Computed values

With DFT-r2SCAN, we obtain for an As substitutional on Si in Mg2 Si2 Y1 (P2/m, #10) (substituted fraction x = 1/12) an electronic DOS in a window of about ±0.4 eV centered on the Fermi energy of 0.316 states/eV per atom.
Calculations on Al2 Y8 Zn1 (P-1, #2) with HSE12 yield an electronic DOS in a window of about ±0.4 eV centered on the Fermi energy of 0.671 states/eV per atom.